Simulation summary

With HISS+SOC, we obtain for a (10$\bar{1}$0) slab of Pb$_5$CdS$_6$ (No. 164) (3.6 Å film) an E$_{vac}$ − E$_{CBM}$ of 3.63 eV.
Calculations on a (10$\bar{1}$0)-oriented film of GdPt$_2$In (about 8 Å thick, with La for the outermost Gd) with PBEsol yield an average nearest-neighbour interatomic distance of 2.727 angstrom, a height difference Δz between the highest and lowest atoms of 6.286 angstrom and a nearest-neighbour distance from a substitution site to the rest of the slab of 2.887 angstrom.
With HSE06, we obtain for a (1 0 0) slab of RhNi$_3$ (No. 139) (3.5 Å film) (remark: doubtful: the cells may be in different spin or electronic states, so their differences needn't come from the stated change) a DOS near E$_F$ (about ±0.2 eV) of 0.392 states/eV per atom, a spin polarisation of the electronic states near the Fermi level of -33.47 % and a maximum site-projected spin moment of 1.208 Bohr magnetons.
With LDA, we obtain for a (0 1 0) slab of CoCrP$_2$ (No. 11) (10.7 Å film) (remark: doubtful: it includes the strain energy of another functional's geometry) an E$_{surf}$ of 2.56 J/m².